Calculated properties

## KLaO₅W (#19)
r2SCAN meta-GGA results
heat of formation: -2.80 eV atom⁻¹

## ScHfCo2Si2 (Pmn21)
r2SCAN meta-GGA results
heat of formation: -0.80 eV atom⁻¹

## Au₃LaO₆ (#11)
r2SCAN meta-GGA results
incompressibility: 90 GPa

## GaNb₇O₁₂ (#2)
r2SCAN meta-GGA results
incompressibility: 157 GPa

## KLa₃Pd₂Te₃ (#164)
r²SCAN+rVV10 results
surface energy γ of the lowest-energy face in its most stable termination: 0.52 J m⁻²

## FeGe₈Ni₇O₄₈Te₈ (#147)
r²SCAN+U results
heat of formation: -1.44 eV atom⁻¹

## RhSr (#63)
r2SCAN meta-GGA results
magnetization M: 0.00 μ_B/atom

## CsGaSb₄ (#62)
r2SCAN meta-GGA results
density ρ: 5.25 g/cm3
decomposition energy ΔEd (compound minus competing phases): -41 meV/atom
cohesive energy: 2.63 eV atom⁻¹

## γ-InSe, neutral Vac_In defect
r²SCAN+rVV10 results
total magnetic moment change ΔM upon vacancy formation: 0.00 μB

## KN₅Ti₄ (#166)
r2SCAN meta-GGA results
density ρ: 4.62 g/cm3
cohesive energy: 5.97 eV atom⁻¹
total density of states (TDOS) at EF: 0.22 per eV per atom

## Ga₃₁MoSb₁₆SeSn₇Te₈ (#8)
r²SCAN+rVV10 results
magnetization M: 0.00 μ_B/atom

## GaIr₃La₂ (#166), (0001) surface plane
RPBE results
RPBE-calculated nitrogen adsorption energy ΔE_N*: -0.93 eV